Compound  Space group  Method  Result
LaTaSe3  C2/m  r2SCAN meta-GGA  Ta–Se nearest-neighbor distance 2.60 Å; La–Se nearest-neighbor distance 3.03 Å
Y2Ag6Al  P-3m1  r2SCAN meta-GGA  Ag–Al nearest-neighbor distance 2.65 Å; Y–Ag nearest-neighbor distance 3.14 Å
MnCuAuZn  F$\bar{4}$3m  r2SCAN meta-GGA  Cu–Au nearest-neighbor distance 2.65 Å; Mn–Cu nearest-neighbor distance 2.65 Å; Mn–Zn nearest-neighbor distance 2.65 Å
BaAuGa  P$\bar{6}$m2  r2SCAN meta-GGA  Au–Ga nearest-neighbor distance 2.66 Å; Ba–Au nearest-neighbor distance 3.52 Å
Bi3Te2S2  C2/m  r²SCAN+rVV10  Bi–S nearest-neighbor distance 2.77 Å; Bi–Te nearest-neighbor distance 3.20 Å
CrO(PO4)  P-1  r²SCAN+U  P–O nearest-neighbor distance 1.52 Å; Cr–O nearest-neighbor distance 1.54 Å
Y6SbO12  R-3  r2SCAN meta-GGA  Sb–O nearest-neighbor distance 2.00 Å; Y–O nearest-neighbor distance 2.20 Å
LiYbPd$_2$Sn$_4$  Amm2  r2SCAN meta-GGA  Pd–Sn nearest-neighbor distance 2.74 Å; Li–Pd nearest-neighbor distance 2.84 Å; Yb–Pd nearest-neighbor distance 2.98 Å
KOsH$_2$Br$_8$  P$\bar{1}$  r²SCAN+rVV10  H–Br nearest-neighbor distance 1.46 Å; Os–Br nearest-neighbor distance 2.46 Å; K–Br nearest-neighbor distance 3.24 Å
LaY$_4$  Cmmm  r2SCAN meta-GGA  closest Y–Y contact distance 3.26 Å; La–Y nearest-neighbor distance 3.44 Å
Ti$_2$Ir  Cmcm  r2SCAN meta-GGA  Ti–Ir nearest-neighbor distance 2.68 Å
Sr$_2$AmMoO$_6$  P2$_1$/c  r²SCAN+U  Mo–O nearest-neighbor distance 1.94 Å; Am–O nearest-neighbor distance 2.25 Å; Sr–O nearest-neighbor distance 2.51 Å
CsNaCeS$_3$  P2$_1$/m  r²SCAN+rVV10  Na–S nearest-neighbor distance 2.65 Å; Ce–S nearest-neighbor distance 2.66 Å; Cs–S nearest-neighbor distance 3.53 Å
Sm$_9$Sb$_5$O$_5$  P4/n  r2SCAN meta-GGA  Sm–O nearest-neighbor distance 2.24 Å; Sm–Sb nearest-neighbor distance 3.16 Å
Y6PdZn5  Immm  r2SCAN meta-GGA  Y–Pd nearest-neighbor distance 3.04 Å; Y–Zn nearest-neighbor distance 3.04 Å
NaHf$_2$VF$_{11}$  C2/m  r²SCAN+U  Hf–F nearest-neighbor distance 1.95 Å; V–F nearest-neighbor distance 2.08 Å; Na–F nearest-neighbor distance 2.20 Å
TiBr$_3$  P$\bar{1}$  r²SCAN+U+rVV10  Ti–Br nearest-neighbor distance 2.54 Å
Sc4FeIr  C2/c  r2SCAN meta-GGA  Sc–Fe nearest-neighbor distance 2.64 Å; Sc–Ir nearest-neighbor distance 2.69 Å
La$_2$Pt$_3$ZnSi$_4$  P$\bar{4}$m2  r2SCAN meta-GGA  Pt–Si nearest-neighbor distance 2.44 Å; Zn–Si nearest-neighbor distance 2.53 Å; La–Si nearest-neighbor distance 3.24 Å
La3Ni8Cu  R3m  r2SCAN meta-GGA  closest Ni–Ni contact distance 2.46 Å; Ni–Cu nearest-neighbor distance 2.71 Å; La–Ni nearest-neighbor distance 2.78 Å
Pt2AgZn  P4/mmm  r2SCAN meta-GGA  Pt–Zn nearest-neighbor distance 2.63 Å; closest Ag–Ag contact distance 2.84 Å
ZrCuSn  P6$_3$/mmc  r2SCAN meta-GGA  Cu–Sn nearest-neighbor distance 2.57 Å; Zr–Cu nearest-neighbor distance 3.04 Å
C$_{23}$H$_{30}$O$_9$  P1  r²SCAN+rVV10  C–H nearest-neighbor distance 1.09 Å; C–O nearest-neighbor distance 1.21 Å; closest C–C contact distance 1.34 Å
LiThPt  P4/nmm  r2SCAN meta-GGA  closest Li–Li contact distance 2.87 Å; Th–Pt nearest-neighbor distance 2.89 Å